First-principles data

Crystal & Symmetry & Theory & Result \\
\hline
SrAg2Te2 & Pnma & r2SCAN+rVV10 shifted to the HSE06 gap & refractive index extrapolated to infinite wavelength 2.99; clamped-ion dielectric permittivity ε(∞) 8.96; index of refraction at 589 nm 3.53; Δn (long-wavelength limit) 0.128; optical anisotropy Δn (589 nm) 0.922; direct absorption edge (α = 1 μm⁻¹) 1.49 eV \\
CsK3Ag2Sb2 & Pm & r2SCAN+rVV10 shifted to the HSE06 gap & refractive index extrapolated to infinite wavelength 2.64; clamped-ion dielectric permittivity ε(∞) 6.97; index of refraction at 589 nm 3.49; Δn (long-wavelength limit) 0.445; optical anisotropy Δn (589 nm) 1.029; direct absorption edge (α = 1 μm⁻¹) 2.02 eV \\
Na5Er4Si4O16F & I-4 & r2SCAN shifted to the HSE06 gap & refractive index extrapolated to infinite wavelength 1.69; clamped-ion dielectric permittivity ε(∞) 2.86; index of refraction at 589 nm 1.71; Δn (long-wavelength limit) 0.006; optical anisotropy Δn (589 nm) 0.006; Abbe number (ν$_{d}$) 65 \\
Br$_{6}$CsNaNb & No. 163 & r2SCAN+rVV10 shifted to the HSE06 gap & refractive index extrapolated to infinite wavelength 1.82; clamped-ion dielectric permittivity ε(∞) 3.32; index of refraction at 589 nm 1.82; Δn (long-wavelength limit) 0.056; optical anisotropy Δn (589 nm) 0.086; direct absorption edge (α = 1 μm⁻¹) 1.60 eV \\